Relaxed structures from a DFT study of Hf on Mg's site in Mg3CdTe4 (P-43m)

They can include metastable forms and reference structures, such as a clean host or a free molecule. Learned potentials proposed many of the starting structures, and made any amorphous part.

A periodic cell (Cd6HfMg17Te24, charge +2), relaxed in r2SCAN+rVV10 with forces of up to 0.15 eV/Å left:
48
Lattice="6.4584 -6.4584 6.4584 6.4584 -6.4584 -6.4584 6.4584 12.9167 0" pbc="T T T"
Te 8.049 -4.816 -4.828
Te 11.322 -1.643 -4.818
Te 8.096 1.664 -4.798
Te 11.289 4.818 -4.791
Mg 9.764 0.051 -3.305
Mg 9.636 6.446 -3.295
Mg 9.735 -6.49 -3.182
Hf 6.473 -3.213 -3.233
Mg 12.931 3.194 -3.237
Te 11.307 -4.819 -1.656
Te 8.111 -8.104 -1.646
Te 4.883 -4.808 -1.642
Te 8.067 -1.619 -1.648
Te 14.584 -1.624 -1.635
Te 11.295 1.623 -1.636
Te 4.823 1.673 -1.642
Te 8.105 4.858 -1.64
Cd 13.049 -6.366 -0.081
Mg 9.762 -3.263 0.022
Mg 3.176 -3.172 0.023
Mg 16.154 -3.218 0.002
Cd 12.946 -0.002 -0.023
Mg 9.694 3.237 -0.047
Mg 16.114 3.166 -0.029
Mg 3.276 3.313 -0.026
Cd 6.454 6.475 -0.025
Cd 6.552 -6.553 0.079
Cd 6.385 0.106 0.072
Te 11.333 -8.076 1.633
Te 8.116 -4.81 1.617
Te 4.822 -1.627 1.621
Te 11.288 -1.609 1.607
Te 8.133 1.637 1.612
Te 14.527 1.667 1.642
Te 11.251 4.842 1.611
Te 8.102 8.093 1.602
Mg 6.47 -3.22 3.212
Mg 12.92 -3.169 3.223
Mg 9.715 0.013 3.215
Mg 6.523 3.237 3.222
Mg 12.863 3.242 3.22
Mg 9.675 6.475 3.214
Mg 9.654 -6.399 3.286
Te 8.083 -8.082 4.802
Te 4.831 -4.803 4.796
Te 8.108 -1.635 4.795
Te 11.27 1.643 4.829
Cd 12.796 6.375 6.377

A periodic cell (Cd6HfMg17Te24), relaxed in r2SCAN+rVV10 with forces of up to 0.16 eV/Å left:
48
Lattice="6.4584 -6.4584 6.4584 6.4584 -6.4584 -6.4584 6.4584 12.9167 0" pbc="T T T"
Te 8.13 -4.916 -4.841
Te 11.307 -1.618 -4.824
Te 11.233 4.853 -4.809
Hf 6.683 -2.905 -3.512
Mg 9.573 0.008 -3.341
Mg 12.881 3.205 -3.28
Mg 9.68 6.553 -3.251
Mg 12.831 -3.286 -3.161
Mg 9.805 -6.428 -3.082
Te 4.963 -4.668 -1.79
Te 14.547 -1.598 -1.711
Te 11.244 1.599 -1.7
Te 14.505 4.827 -1.696
Te 8.1 4.895 -1.669
Te 4.817 1.682 -1.628
Te 11.476 -4.999 -1.494
Te 8.106 -1.612 -1.479
Cd 6.461 -6.416 -0.07
Mg 3.248 -3.187 -0.09
Mg 16.129 -3.174 -0.057
Cd 12.882 -0.027 -0.066
Mg 16.012 3.176 -0.064
Mg 9.689 3.252 -0.086
Mg 9.846 -3.388 -0.032
Cd 19.251 -0.028 -0.037
Mg 3.191 3.333 -0.031
Cd 6.451 6.485 -0.015
Cd 6.376 0.113 0.112
Cd 13.967 -7.428 0.98
Te 11.261 4.883 1.549
Te 8.059 -4.791 1.595
Te 14.525 -4.682 1.582
Te 4.768 -1.618 1.621
Te 11.26 -1.621 1.595
Te 14.464 1.626 1.609
Te 8.103 1.723 1.613
Te 8.116 8.147 1.56
Te 11.006 -8.111 1.676
Mg 6.451 -3.181 3.197
Mg 12.907 -3.17 3.213
Mg 9.702 0.057 3.17
Mg 12.867 3.284 3.173
Mg 9.669 6.495 3.168
Mg 9.581 -6.346 3.299
Te 8.107 -1.585 4.703
Te 4.803 -4.782 4.792
Te 11.283 1.676 4.801
Te 14.485 4.859 4.822

A periodic cell (Cd6HfMg17Te24, atomic moments summing to 1.2 μB), relaxed in r2SCAN+rVV10 with forces of up to 0.17 eV/Å left:
48
Lattice="6.4584 -6.4584 6.4584 6.4584 -6.4584 -6.4584 6.4584 12.9167 0" pbc="T T T"
Te 8.136 -4.861 -4.869
Te 11.293 -1.629 -4.833
Te 8.09 1.635 -4.827
Te 11.288 4.816 -4.829
Mg 9.705 -6.48 -3.215
Hf 6.467 -3.23 -3.238
Mg 9.708 0.019 -3.25
Mg 6.463 3.227 -3.23
Mg 12.914 3.221 -3.232
Mg 9.676 6.437 -3.249
Te 11.277 -4.808 -1.644
Te 8.138 -1.605 -1.605
Te 14.559 -1.639 -1.632
Te 4.836 1.629 -1.639
Te 11.286 1.632 -1.63
Te 8.099 4.816 -1.637
Te 14.541 4.82 -1.64
Te 11.251 8.062 -1.608
Cd 12.919 -6.44 -0.028
Mg 9.704 -3.244 0.031
Mg 16.149 -3.235 0.003
Cd 6.467 0.015 0.018
Cd 12.917 -0.012 -0.008
Mg 3.254 3.243 -0.026
Mg 9.688 3.224 -0.001
Mg 16.128 3.213 -0.022
Cd 12.908 6.431 0.015
Cd 6.471 6.458 -0.01
Mg 9.674 9.694 0.025
Te 11.247 -8.059 1.596
Te 8.081 -4.831 1.635
Te 4.833 -1.637 1.635
Te 11.291 -1.632 1.642
Te 8.098 1.644 1.647
Te 14.548 1.623 1.625
Te 11.274 4.807 1.646
Te 8.092 8.082 1.642
Mg 9.67 -6.442 3.242
Mg 6.46 -3.232 3.229
Mg 9.689 -0.001 3.228
Mg 6.461 3.241 3.228
Mg 12.914 3.209 3.224
Mg 9.692 6.455 3.234
Te 4.83 -4.827 4.821
Te 8.095 -1.634 4.816
Te 11.282 1.627 4.827
Te 14.557 4.799 4.809
Cd 12.92 6.43 6.43

A periodic cell (Cd6HfMg17Te24, charge -2, atomic moments summing to 1.1 μB), relaxed in r2SCAN+rVV10 with forces of up to 0.16 eV/Å left:
48
Lattice="6.4584 -6.4584 6.4584 6.4584 -6.4584 -6.4584 6.4584 12.9167 0" pbc="T T T"
Cd 6.508 -6.402 -6.406
Te 8.218 -4.867 -4.792
Te 11.261 4.881 -4.836
Hf 6.601 -2.897 -3.478
Mg 9.441 -0.128 -3.406
Mg 12.831 3.209 -3.268
Mg 9.698 6.548 -3.26
Mg 12.817 -3.281 -3.163
Mg 9.786 -6.413 -3.099
Te 4.897 -4.668 -1.774
Te 11.179 1.561 -1.753
Te 14.543 -1.584 -1.721
Te 14.474 4.812 -1.704
Te 8.114 4.899 -1.663
Te 11.28 -11.254 -1.63
Te 4.817 1.67 -1.609
Te 11.472 -4.981 -1.491
Te 8.181 -1.633 -1.442
Cd 6.444 -6.391 -0.103
Mg 3.254 -3.178 -0.068
Cd 12.832 -0.025 -0.091
Mg 9.695 3.231 -0.085
Mg 9.812 -3.379 -0.021
Mg 16.134 -3.139 -0.043
Mg 16.019 3.2 -0.049
Mg 3.158 3.339 0.013
Cd 6.479 6.505 -0.014
Cd 6.469 0.036 0.053
Cd 13.94 -7.479 1.006
Te 10.965 -8.008 1.538
Te 11.266 4.878 1.549
Te 8.038 -4.815 1.616
Te 14.537 -4.626 1.575
Te 4.773 -1.609 1.636
Te 11.276 -1.635 1.617
Te 14.446 1.6 1.587
Te 8.101 1.745 1.629
Te 4.9 4.853 1.614
Te 8.112 8.162 1.594
Mg 6.435 -3.188 3.195
Mg 12.911 -3.197 3.236
Mg 9.69 0.046 3.153
Mg 12.886 3.274 3.17
Mg 9.698 6.512 3.19
Mg 9.618 -6.391 3.276
Te 8.116 -1.599 4.664
Te 11.276 1.679 4.8
Te 14.488 4.834 4.814

A periodic cell (Cd6HfMg17Te24, charge -4, atomic moments summing to 1.1 μB), relaxed in r2SCAN+rVV10 with forces of up to 0.17 eV/Å left:
48
Lattice="6.4584 -6.4584 6.4584 6.4584 -6.4584 -6.4584 6.4584 12.9167 0" pbc="T T T"
Te 11.317 4.831 -4.937
Te 11.354 -1.586 -4.781
Te 8.198 -4.93 -4.734
Hf 6.618 -2.831 -3.54
Mg 9.506 -0.045 -3.342
Mg 12.877 -3.268 -3.177
Mg 12.914 3.288 -3.215
Mg 9.827 -6.428 -3.033
Mg 9.896 6.356 -3.026
Te 4.929 -4.427 -1.864
Te 14.538 -1.552 -1.685
Te 11.257 1.582 -1.714
Te 7.93 4.835 -1.682
Te 11.35 -11.177 -1.592
Te 8.194 -8.164 -1.634
Te 1.674 -1.633 -1.624
Te 11.456 -4.87 -1.486
Te 8.165 -1.575 -1.476
Te 4.661 1.721 -1.536
Cd 11.838 5.503 -1.112
Mg 9.87 3.494 -0.151
Mg 16.137 -3.153 -0.078
Mg 9.655 -3.413 0.027
Mg 3.351 -3.152 -0.023
Cd 0.082 0.042 -0.018
Cd 12.889 0.027 -0.01
Cd 6.469 0.124 0.029
Mg 16.1 3.189 0.093
Cd 6.504 6.49 0.056
Mg 2.999 3.446 0.15
Cd 13.973 -7.376 0.99
Te 11.031 -7.844 1.507
Te 7.877 -4.96 1.458
Te 8.167 1.855 1.541
Te 14.538 -4.567 1.647
Te 11.211 -1.618 1.563
Te 8.186 8.145 1.615
Te 4.847 -1.554 1.67
Te 14.587 1.496 1.723
Te 11.373 4.825 1.829
Mg 6.559 -3.236 3.106
Mg 9.668 0.101 3.093
Mg 9.524 -6.284 3.201
Mg 12.727 -3.221 3.243
Mg 12.98 3.174 3.292
Mg 9.786 6.518 3.274
Te 8.105 -1.534 4.616
Te 11.275 1.602 4.846

A periodic cell (Cd6HfMg17Te24, charge -3, atomic moments summing to 0.6 μB), relaxed in r2SCAN+rVV10 with forces of up to 0.18 eV/Å left:
48
Lattice="6.4584 -6.4584 6.4584 6.4584 -6.4584 -6.4584 6.4584 12.9167 0" pbc="T T T"
Te 11.306 4.824 -4.93
Te 8.184 -4.913 -4.783
Te 11.332 -1.588 -4.774
Hf 6.589 -2.836 -3.538
Mg 9.55 -0.002 -3.302
Mg 12.878 -3.272 -3.175
Mg 12.927 3.288 -3.223
Mg 9.836 -6.41 -3.042
Mg 9.904 6.362 -3.017
Te 4.931 -4.375 -1.849
Te 8.199 -8.142 -1.65
Te 14.531 -1.555 -1.678
Te 11.277 1.601 -1.678
Te 7.944 4.833 -1.672
Te 11.338 -11.191 -1.611
Te 1.661 -1.607 -1.622
Te 4.687 1.705 -1.565
Te 11.457 -4.876 -1.484
Te 8.152 -1.605 -1.475
Cd 11.851 5.539 -1.098
Mg 16.137 -3.163 -0.09
Mg 9.84 3.47 -0.117
Mg 9.679 -3.427 0.049
Mg 3.32 -3.123 -0.003
Cd 12.905 0.027 0.014
Cd 6.451 0.134 0.026
Cd 6.489 6.488 0.046
Mg 16.079 3.17 0.064
Mg 3.064 3.427 0.095
Cd 13.987 -7.357 1
Te 11.04 -7.882 1.502
Te 7.875 -4.958 1.454
Te 8.154 1.814 1.543
Te 14.552 -4.592 1.649
Te 11.217 -1.617 1.571
Te 8.175 8.141 1.606
Te 4.86 -1.541 1.664
Te 14.604 1.501 1.739
Te 11.363 4.824 1.81
Mg 6.563 -3.24 3.114
Mg 9.674 0.087 3.115
Mg 9.52 -6.282 3.188
Mg 12.754 -3.211 3.237
Mg 12.975 3.184 3.281
Mg 9.765 6.506 3.258
Te 8.097 -1.536 4.651
Te 11.279 1.607 4.836
Cd 6.476 -6.441 6.421

A periodic cell (Cd6HfMg17Te24, charge -1, atomic moments summing to 0.6 μB), relaxed in r2SCAN+rVV10 with forces of up to 0.22 eV/Å left:
48
Lattice="6.4584 -6.4584 6.4584 6.4584 -6.4584 -6.4584 6.4584 12.9167 0" pbc="T T T"
Te 8.189 -4.875 -4.849
Te 11.256 4.878 -4.827
Hf 6.607 -2.881 -3.484
Mg 9.483 -0.069 -3.37
Mg 12.849 3.208 -3.269
Mg 12.82 -3.29 -3.167
Mg 9.695 6.555 -3.248
Mg 9.777 -6.403 -3.107
Te 4.916 -4.663 -1.768
Te 14.542 -1.593 -1.721
Te 11.203 1.57 -1.731
Te 14.493 4.819 -1.707
Te 8.113 4.901 -1.656
Te 4.836 1.666 -1.642
Te 11.463 -4.992 -1.496
Te 8.167 -1.646 -1.426
Cd 6.449 -6.406 -0.096
Mg 3.254 -3.185 -0.065
Mg 16.143 -3.146 -0.058
Cd 12.854 -0.026 -0.083
Mg 9.692 3.233 -0.083
Mg 16.009 3.174 -0.063
Mg 9.837 -3.397 0.007
Cd 19.348 0.023 0.02
Mg 3.194 3.324 -0.031
Cd 6.462 6.5 -0.012
Cd 6.417 0.067 0.063
Cd 13.946 -7.434 1.019
Te 11.263 4.876 1.547
Te 10.976 -8.064 1.58
Te 8.035 -4.811 1.615
Te 14.546 -4.634 1.571
Te 4.774 -1.601 1.629
Te 11.279 -1.625 1.616
Te 14.452 1.609 1.601
Te 8.094 1.714 1.61
Te 4.87 4.847 1.622
Te 8.109 8.158 1.587
Mg 6.443 -3.177 3.205
Mg 12.929 -3.177 3.223
Mg 9.692 0.045 3.167
Mg 12.882 3.287 3.175
Mg 9.683 6.499 3.174
Mg 9.604 -6.377 3.275
Te 8.109 -1.588 4.697
Te 4.815 -4.802 4.809
Te 11.283 1.68 4.793
Te 14.493 4.855 4.83

A periodic cell (Cd6HfMg17Te24, charge +1, atomic moments summing to 0.6 μB), relaxed in r2SCAN+rVV10 with forces of up to 0.16 eV/Å left:
48
Lattice="6.4584 -6.4584 6.4584 6.4584 -6.4584 -6.4584 6.4584 12.9167 0" pbc="T T T"
Te 8.068 -4.85 -4.867
Te 11.299 -1.629 -4.826
Te 8.094 1.657 -4.812
Te 11.294 4.826 -4.809
Mg 9.728 0.034 -3.274
Mg 9.669 6.457 -3.268
Mg 9.714 -6.473 -3.203
Hf 6.472 -3.214 -3.236
Mg 12.93 3.214 -3.235
Te 11.292 -4.798 -1.668
Te 8.109 -8.099 -1.64
Te 4.87 -4.841 -1.607
Te 8.076 -1.588 -1.608
Te 14.581 -1.623 -1.636
Te 11.292 1.629 -1.637
Te 4.821 1.662 -1.638
Te 8.108 4.848 -1.643
Cd 12.984 -6.388 -0.067
Mg 3.202 -3.192 0.008
Mg 9.735 -3.242 0.011
Mg 16.155 -3.219 0.008
Cd 12.942 0.002 -0.018
Mg 9.696 3.238 -0.029
Mg 16.138 3.198 -0.021
Mg 3.252 3.285 -0.021
Cd 6.46 6.471 -0.019
Cd 6.421 0.075 0.052
Cd 12.971 6.4 0.051
Te 11.323 -8.045 1.593
Te 8.116 -4.813 1.624
Te 4.819 -1.625 1.628
Te 11.292 -1.612 1.615
Te 8.118 1.657 1.628
Te 14.55 1.652 1.633
Te 11.27 4.825 1.626
Te 8.101 8.097 1.611
Mg 6.469 -3.22 3.213
Mg 12.918 -3.192 3.225
Mg 9.704 0.015 3.214
Mg 12.889 3.226 3.219
Mg 6.497 3.254 3.221
Mg 9.688 6.472 3.213
Mg 9.675 -6.422 3.257
Te 4.832 -4.81 4.799
Te 8.103 -1.625 4.797
Te 11.274 1.64 4.828
Te 14.555 4.818 4.791
Cd 12.862 6.404 6.392

A periodic cell (Cd6HfMg17Te24, charge -1, atomic moments summing to 0.6 μB), relaxed in r2SCAN+rVV10 with forces of up to 0.24 eV/Å left:
48
Lattice="6.4584 -6.4584 6.4584 6.4584 -6.4584 -6.4584 6.4584 12.9167 0" pbc="T T T"
Te 8.084 1.623 -4.834
Te 11.315 4.788 -4.845
Te 7.93 -4.684 -4.718
Mg 9.873 0.105 -3.344
Mg 9.673 6.406 -3.286
Mg 9.606 -6.332 -3.157
Mg 6.492 3.199 -3.153
Mg 13.02 3.257 -3.246
Hf 6.56 -2.819 -2.833
Te 11.26 8.058 -1.723
Te 8.087 -8.039 -1.581
Te 11.32 -4.77 -1.625
Te 1.653 -1.596 -1.616
Te 14.57 -1.644 -1.639
Te 11.364 1.718 -1.636
Te 4.708 1.77 -1.611
Te 8.184 4.776 -1.614
Te 8.528 -1.411 -1.482
Cd 5.397 -0.965 -0.977
Cd 6.511 6.429 -0.061
Cd 12.899 -12.899 -0.006
Mg 9.693 -9.672 0.001
Cd 12.881 -6.484 -0.029
Mg 16.153 -3.256 -0.012
Mg 3.334 -3.186 -0.005
Cd 12.903 -0.014 -0.025
Cd 12.825 6.471 0.004
Mg 9.818 -3.247 0.121
Mg 9.647 3.112 0.112
Mg 3.167 3.302 0.077
Te 7.963 1.46 1.488
Te 8.019 -4.769 1.598
Te 14.552 1.636 1.621
Te 4.925 4.811 1.619
Te 8.132 8.089 1.581
Te 11.25 -8.065 1.651
Te 11.365 -1.604 1.732
Te 11.267 4.803 1.66
Te 4.703 -1.546 1.781
Mg 9.659 -6.36 3.214
Mg 6.437 -3.13 3.22
Mg 9.636 0.092 3.158
Mg 6.594 3.139 3.154
Mg 12.946 3.248 3.247
Mg 9.689 6.471 3.232
Te 4.835 -4.79 4.813
Te 8.111 -1.589 4.819
Te 11.305 1.626 4.812

A periodic cell (Cd12HfMg35Te48, charge +2), relaxed in r2SCAN+rVV10 with forces of up to 0.21 eV/Å left:
96
Lattice="6.4584 12.9167 6.4584 6.4584 6.4584 -12.9167 -6.4584 12.9167 -6.4584" pbc="T T T"
Te 1.567 21 -17.74
Te 1.642 17.702 -14.566
Te 4.815 27.451 -14.54
Mg 3.253 16.133 -12.899
Mg 3.286 22.537 -12.873
Cd 0.129 19.247 -12.789
Te 4.902 11.272 -11.278
Te 1.649 14.53 -11.283
Te 8.11 14.581 -11.259
Te -1.643 17.708 -11.271
Te 4.824 17.752 -11.287
Te 4.82 24.195 -11.29
Te 1.647 21.017 -11.248
Hf 6.471 9.679 -9.679
Mg 0.014 16.12 -9.664
Mg 6.462 16.189 -9.683
Mg 3.253 19.364 -9.654
Mg 6.461 22.599 -9.685
Mg 3.231 25.806 -9.671
Mg 6.459 29.006 -9.685
Mg 3.195 12.948 -9.63
Mg 0.006 22.598 -9.641
Te 4.897 8.087 -8.089
Te 1.634 11.264 -8.102
Te 8.043 11.26 -8.111
Te -1.645 14.524 -8.084
Te 4.83 14.569 -8.108
Te 1.636 17.731 -8.09
Te 8.102 17.753 -8.083
Te 4.831 21.018 -8.085
Te 1.64 24.19 -8.076
Te 8.1 24.205 -8.083
Te 4.82 27.449 -8.089
Cd 12.774 19.251 -6.58
Mg 9.668 16.131 -6.469
Mg -3.178 16.184 -6.495
Cd 0.018 19.376 -6.458
Cd 6.451 19.376 -6.459
Mg 9.638 22.554 -6.495
Mg 3.225 29.033 -6.463
Mg 3.193 9.736 -6.414
Cd 0.019 12.919 -6.45
Cd 6.366 12.999 -6.373
Mg 3.235 16.162 -6.445
Mg 3.225 22.589 -6.448
Cd 6.445 25.818 -6.448
Te 1.648 8.077 -4.836
Te -1.638 11.282 -4.84
Te 4.835 11.261 -4.804
Te 1.658 14.541 -4.83
Te 8.108 14.536 -4.815
Te -1.619 17.721 -4.82
Te 4.841 17.741 -4.82
Te 11.271 17.704 -4.798
Te 1.634 20.999 -4.813
Te 8.092 21.016 -4.811
Te 4.819 24.187 -4.82
Mg 9.639 19.333 -3.272
Mg -3.169 19.407 -3.288
Mg 3.25 6.463 -3.23
Mg 0.017 9.697 -3.245
Mg -3.18 12.867 -3.181
Mg 3.235 12.921 -3.215
Mg 0.035 16.136 -3.233
Mg 6.464 16.149 -3.225
Mg 3.231 19.362 -3.233
Mg -0.013 22.584 -3.241
Mg 6.433 22.596 -3.227
Mg 3.223 25.818 -3.241
Te 1.644 4.795 -1.66
Te -1.637 8.091 -1.655
Te -1.626 14.551 -1.652
Te 4.82 8.081 -1.621
Te 1.636 11.279 -1.641
Te 4.837 14.55 -1.643
Te 1.641 17.732 -1.64
Te 8.107 17.742 -1.621
Te 4.816 21.003 -1.64
Te 1.64 24.178 -1.637
Cd 0.142 6.578 -0.114
Mg 3.251 9.713 -0.008
Cd 0.016 12.914 0.001
Cd 6.454 12.913 -0.005
Mg 3.232 16.133 -0.015
Cd 0.018 19.358 -0.004
Cd 6.444 19.374 -0.008
Mg 3.23 22.58 0.001
Te 4.828 11.286 1.642
Te 8.097 14.537 1.633
Te 1.629 14.562 1.627
Te 4.822 17.732 1.616
Te 1.644 20.994 1.637
Mg 3.206 12.911 3.2
Mg 6.456 16.139 3.182
Mg 3.235 19.351 3.213
Te 4.807 14.57 4.793

A periodic cell (Cd12HfMg35Te48), relaxed in r2SCAN+rVV10:
96
Lattice="6.4584 12.9167 6.4584 6.4584 6.4584 -12.9167 -6.4584 12.9167 -6.4584" pbc="T T T"
Mg 0.074 16.06 -16.078
Mg 3.305 19.236 -16.015
Te 1.713 17.617 -14.458
Te 4.87 20.956 -14.503
Te 4.897 27.404 -14.464
Mg 3.409 15.958 -12.934
Mg -3.175 16.101 -12.862
Cd 0.091 19.305 -12.894
Cd 6.508 19.305 -12.856
Cd 6.419 32.159 -12.922
Cd 0.055 12.854 -12.849
Mg 3.302 22.5 -12.818
Te -1.579 17.723 -11.261
Te 1.66 14.537 -11.238
Te 4.852 17.68 -11.244
Te 1.675 20.948 -11.217
Te 8.137 20.957 -11.228
Te 4.865 24.151 -11.238
Te 8.185 27.386 -11.176
Te 4.552 11.158 -11.124
Hf 6.677 9.94 -9.922
Mg 6.519 16.116 -9.657
Mg 3.328 6.453 -9.621
Mg 0.023 9.624 -9.615
Mg -3.165 12.871 -9.617
Mg 0.009 16.104 -9.632
Mg 3.272 19.297 -9.634
Mg 9.737 19.331 -9.633
Mg 0.061 22.554 -9.618
Mg 6.496 22.552 -9.638
Mg 3.28 25.772 -9.623
Mg 3.111 12.932 -9.524
Te 5.08 8.145 -8.169
Te 4.853 14.526 -8.056
Te 8.128 24.164 -8.069
Te 1.628 11.2 -7.974
Te -1.569 14.475 -7.997
Te 1.658 17.692 -8.033
Te 8.143 17.699 -8.03
Te 4.858 20.951 -8.044
Te 11.331 20.985 -8.035
Te 1.687 24.15 -8.031
Te 4.867 27.407 -8.033
Te 8.115 11.281 -7.941
Mg 3.338 9.612 -6.47
Mg 9.594 22.467 -6.453
Cd 0.061 6.415 -6.37
Mg -3.182 9.619 -6.365
Mg -3.197 16.12 -6.428
Mg 3.248 16.101 -6.403
Mg 9.74 16.096 -6.412
Cd 0.039 19.332 -6.388
Cd 6.463 19.291 -6.404
Mg 3.274 22.547 -6.397
Cd 0.016 12.834 -6.319
Cd 6.394 12.966 -6.299
Te 1.721 8.082 -4.803
Te 4.855 11.205 -4.758
Te -4.779 14.402 -4.778
Te 1.685 14.495 -4.755
Te 8.151 14.519 -4.751
Te -1.586 17.688 -4.752
Te 4.847 17.668 -4.755
Te 1.683 20.958 -4.753
Te 4.869 24.139 -4.76
Te -1.579 11.172 -4.705
Te 11.33 17.667 -4.736
Te 8.088 20.904 -4.742
Mg 0.07 3.201 -3.186
Mg 3.305 6.451 -3.21
Mg 3.267 12.859 -3.156
Mg 0.06 16.102 -3.17
Mg 6.526 16.133 -3.151
Mg 3.27 19.32 -3.158
Mg -3.183 19.374 -3.19
Mg 0.046 22.549 -3.161
Mg -3.054 6.476 -3.062
Mg 0.001 9.504 -3.067
Te 1.756 4.772 -1.683
Te 4.883 8.062 -1.574
Te 1.668 11.225 -1.593
Te 4.889 14.506 -1.589
Te 1.689 17.678 -1.562
Te 8.179 17.735 -1.575
Te 4.857 20.948 -1.558
Te 1.699 24.138 -1.566
Te -1.383 7.839 -1.392
Mg 3.301 9.682 0.049
Cd 6.523 12.884 0.064
Mg 3.296 16.091 0.066
Cd 0.093 19.332 0.088
Cd 1.087 5.404 1.037
Te 1.735 8.134 1.697
Te 4.899 11.256 1.705
Te 8.163 14.499 1.695
Te 4.871 17.697 1.697

A periodic cell (Cd12HfMg35Te48, charge -1, atomic moments summing to 0.6 μB), relaxed in r2SCAN+rVV10:
96
Lattice="6.4584 12.9167 6.4584 6.4584 6.4584 -12.9167 -6.4584 12.9167 -6.4584" pbc="T T T"
Mg 0.063 16.067 -16.08
Mg 3.379 12.927 -15.98
Mg 3.294 19.224 -16.024
Te 1.701 17.611 -14.45
Te 4.864 20.945 -14.486
Te 4.849 27.373 -14.516
Te 5.038 14.304 -14.314
Cd 0.06 12.852 -12.855
Mg 3.386 15.952 -12.927
Mg -3.182 16.103 -12.858
Cd 0.064 19.338 -12.936
Cd 6.5 19.289 -12.855
Cd 6.505 25.81 -12.852
Cd 6.472 32.197 -12.865
Mg 3.291 22.506 -12.798
Cd 7.508 11.848 -11.842
Te -1.574 17.728 -11.277
Te 4.519 11.204 -11.2
Te 1.644 14.534 -11.226
Te 4.84 17.666 -11.235
Te 1.664 20.927 -11.211
Te 8.139 20.937 -11.22
Te 4.878 24.147 -11.221
Te 8.159 27.376 -11.184
Hf 6.616 9.929 -9.922
Mg 9.619 12.837 -9.69
Mg 3.33 6.428 -9.605
Mg 0.026 9.619 -9.609
Mg -3.169 12.861 -9.61
Mg -0.016 16.098 -9.637
Mg 6.512 16.102 -9.649
Mg 3.254 19.279 -9.631
Mg 9.74 19.305 -9.622
Mg 0.049 22.546 -9.631
Mg 6.495 22.535 -9.635
Mg 3.277 25.774 -9.632
Mg 3.119 12.898 -9.545
Te 5.016 8.146 -8.171
Te 4.856 14.493 -8.053
Te 8.118 24.143 -8.068
Te 1.615 11.202 -7.963
Te -1.601 14.494 -7.997
Te 1.651 17.665 -8.035
Te 8.13 17.689 -8.016
Te 4.847 20.937 -8.045
Te 11.329 20.956 -8.025
Te 1.686 24.142 -8.042
Te 4.86 27.405 -8.031
Te 8.151 11.237 -7.917
Mg 3.332 9.6 -6.461
Cd 0.047 6.408 -6.364
Mg -3.196 9.615 -6.364
Mg -3.261 16.13 -6.396
Mg 3.243 16.061 -6.413
Mg 9.745 16.072 -6.423
Cd 0.038 19.321 -6.389
Cd 6.447 19.279 -6.392
Mg 9.593 22.45 -6.433
Mg 3.273 22.545 -6.4
Cd -0.013 12.843 -6.335
Cd 6.448 12.902 -6.344
Te 1.702 8.073 -4.795
Te 4.851 11.212 -4.759
Te 1.668 14.488 -4.75
Te 8.14 14.513 -4.754
Te 4.82 17.649 -4.757
Te -1.581 17.683 -4.763
Te 11.325 17.655 -4.753
Te 1.682 20.956 -4.757
Te 4.87 24.134 -4.762
Te -1.58 11.157 -4.709
Te -4.734 14.388 -4.746
Te 8.071 20.877 -4.728
Mg 0.06 3.191 -3.171
Mg 3.295 6.432 -3.215
Mg 3.259 12.852 -3.164
Mg 0.036 16.096 -3.165
Mg 6.51 16.116 -3.16
Mg 3.254 19.308 -3.156
Mg 0.033 22.533 -3.151
Mg -0.012 9.497 -3.066
Te 1.732 4.781 -1.697
Te 4.88 8.051 -1.577
Te 1.665 11.217 -1.597
Te 4.872 14.5 -1.587
Te 1.667 17.675 -1.556
Te 8.15 17.713 -1.573
Te 4.845 20.939 -1.559
Te 1.685 24.13 -1.565
Mg 3.309 9.686 0.051
Cd 6.534 12.888 0.054
Mg 3.278 16.087 0.069
Te 1.721 8.176 1.676
Te 4.915 11.257 1.698
Te 8.162 14.495 1.697
Te 4.854 17.684 1.703
